NbPt4Se10 (C2/m) by rev-vdW-DF2 → calculated band gap E_g 0.0 eV
K2HgCl4 (C2/m) by DFT (PBEsol) → calculated band gap E_g 2.3 eV